Simulation summary

An O atom (bonded to 2 In and 1 Ga; 2.42 Å from the defect) at interstitial H (charge -1; as a hydroxyl; nearest metals Ga at 2.4 Å, Ga at 2.6 Å, In at 2.7 Å, Ga at 2.9 Å and In at 2.9 Å) in amorphous In-Ga mixed oxide with a molar In-to-Ga ratio of 1:2 was studied in r2SCAN meta-GGA (remark: such values missed their lab check; a learned potential made the glass; metals trap two of the electrons, and in HSE06 such forms are almost never as stable as charge +1; includes a lasting rearrangement of the glass), where its ¹⁷O NMR quadrupolar coupling parameter C_Q equals 3.93 MHz and its asymmetry parameter of the nuclear quadrupole interaction equals 0.23.
An O atom (bonded to 3 In; 3.00 Å from the defect) (the lower in coupling of 2 such) at an O vacancy (charge +2; the missing O was bonded to 3 In and 1 Zn; nearest metals Zn at 2.0 Å, In at 2.4 Å, In at 2.5 Å, In at 2.6 Å and In at 3.3 Å) in amorphous In-Zn mixed oxide with a molar In-to-Zn ratio of 2:1 was studied in r2SCAN meta-GGA (remark: such values missed their lab check; a learned potential made the glass), where its ¹⁷O NMR quadrupolar coupling parameter C_Q equals -4.18 MHz and its asymmetry parameter of the nuclear quadrupole interaction equals 0.38.